Calculated properties

TaHfSi2O8 in C2/m | LDA (remark: doubtful: it includes the strain energy of another functional's geometry) | formation energy per atom: -3.14 eV atom⁻¹
Pt4TaS10 in C2/m | PBE+D3(BJ) | formation energy per atom: -0.54 eV atom⁻¹
MnCo3 in Pm-3m | GGA-PBEsol (remark: without LO-TO splitting) | highest-frequency Γ mode without LO–TO splitting: 286 cm-1
Fe3Ru3La2Si4 in P2/m | GGA-PBEsol | frequency of the lowest Γ-point optical mode (negative values denote imaginary frequencies): -72.72 cm-1